Simulation summary

Within r²SCAN on r²SCAN+rVV10 geometries, a C atom (bonded to 2 H, O and C) of intact adsorbed EtOH on dehydrated amorphous SiO2 with strained, exposed Si sites and 1.4 free OH/nm² (areal coverage of 0.69 per square nanometer) (remark: one small patch, and a learned potential made the glass; the surface is metastable, as it has a lower form) is found to have a Bader charge of C (ground state) of 0.36 e, a Bader charge of C (with the core hole, counting its charge) of -0.62 e and an adsorbate's gain of Bader electrons with the core hole (which overstates the charge transfer) of 0.12.
A suspended 0.75 nm diameter [111]-oriented nanowire of CoSi (P2_13) (32-atom Co16Si16 repeat unit, axial transport at 300 K) was studied in RPBE on rescaled r²SCAN geometries (remark: not checked against measurements; partly reconstructed from the ideal cut; a lower magnetic state may have been missed), where its ballistic conductance (Fermi level shifted by -0.2 eV) equals 0.963 G₀, its ballistic conductance (Fermi level shifted by -0.1 eV) equals 1.27 G₀, its ballistic conductance (Fermi level shifted by +0.1 eV) equals 1.46 G₀ and its ballistic conductance (Fermi level shifted by +0.2 eV) equals 0.999 G₀.